Calculated properties

Si (silicon), substitutional Mg atom, charge +1, spin 3/2, about Td symmetry, nucleus: Si with 4 Si at 2.35 to 2.36 Å, 7.73 Å from the atom with the most spin, mean of 12 alike by HSE06 hybrid DFT (remark: the isotropic part lacks core polarization) => smallest-magnitude principal value of the ²⁹Si hyperfine tensor -0.84 MHz, intermediate-magnitude principal value of the ²⁹Si hyperfine tensor -0.97 MHz, largest-magnitude principal component of A(²⁹Si) -3.26 MHz
α-quartz SiO2 (P3221), Nb on Si's site, charge -1, spin 1, about C2 symmetry, nucleus: Si with 4 O at 1.58 to 1.63 Å, 3.17 Å from the atom with the most spin, mean of 2 alike by HSE06 hybrid DFT (remark: the isotropic part lacks core polarization) => smallest-magnitude principal value of the ²⁹Si hyperfine tensor -9.63 MHz, intermediate-magnitude principal value of the ²⁹Si hyperfine tensor -10.0 MHz, largest-magnitude principal component of A(²⁹Si) -12.4 MHz
4H-silicon carbide (P6_3mc, hexagonal), interstitial O neighboring F at the C position, 4H polytype, charge 0, spin 1/2, on the quasi-cubic site of C, about Cs symmetry, nucleus: Si with 4 C at 1.88 to 1.89 Å, 2.91 Å from the atom with the most spin, mean of 2 alike by HSE06 hybrid DFT (remark: probably depends on the cell's size; the isotropic part lacks core polarization) => smallest-magnitude principal value of the ²⁹Si hyperfine tensor -15.4 MHz, intermediate-magnitude principal value of the ²⁹Si hyperfine tensor -15.5 MHz, largest-magnitude principal component of A(²⁹Si) -16.1 MHz
β-silicon nitride (P6_3/m, hexagonal), O at the N position, charge -2, spin 1/2, on the N site with 3 Si at a mean 1.74 Å, about C1 symmetry, nucleus: Si with 4 N at 1.73 to 1.74 Å, 3.1 Å from the atom with the most spin by HSE06 hybrid DFT (remark: this charge is never the stable one; the isotropic part lacks core polarization) => smallest-magnitude principal value of the ²⁹Si hyperfine tensor -55.8 MHz, intermediate-magnitude principal value of the ²⁹Si hyperfine tensor -55.9 MHz, largest-magnitude principal component of A(²⁹Si) -65.0 MHz
Si2N2O (disilicon dinitride oxide) (Cmc2_1, orthorhombic), N vacancy defect neighboring C at the N position, charge -1, spin 1/2, about C1 symmetry, nucleus: Si with 1 O at 1.62 Å and 3 N at 1.70 to 1.72 Å, 2.95 Å from the atom with the most spin by HSE06 hybrid DFT (remark: the isotropic part lacks core polarization) => smallest-magnitude principal value of the ²⁹Si hyperfine tensor -30.1 MHz, intermediate-magnitude principal value of the ²⁹Si hyperfine tensor -30.3 MHz, largest-magnitude principal component of A(²⁹Si) -37.1 MHz
HfSiO4 (hafnium silicate) (I4_1/amd, tetragonal), Si-on-Hf antisite, charge +1, spin 1/2, about C1 symmetry, nucleus: Si with 4 O at 1.57 to 1.67 Å, 1.67 Å from the atom with the most spin by HSE06 hybrid DFT (remark: a lower, rearranged state exists; the isotropic part lacks core polarization) => smallest-magnitude principal value of the ²⁹Si hyperfine tensor 27.0 MHz, intermediate-magnitude principal value of the ²⁹Si hyperfine tensor 29.3 MHz, largest-magnitude principal component of A(²⁹Si) 29.9 MHz